With r²SCAN+rVV10, we obtain for Sr4SnAt4 [C2/m] a field gradient Vzz (Sn) of -3.40 ×10²¹ V/m² and a field gradient's asymmetry (Sn) of 0.82.